Ir2InGe (space group #123) by HSE06 hybrid DFT → volume 15.4 A^3/atom